First-principles data

With HSEsol, we obtain for the (10-11) facet of PtAg (R-3m) (d_slab = 7.2 Å) a calculated band-gap energy of 0.00 eV.
Calculations on a neutral Vac_O center in Sr₂Sb₂O₂S₃ (C2/m) (27-site supercell, all Δμ = 0 relative to the elemental phases) with r²SCAN+rVV10 yield an E_form of 4.14 eV.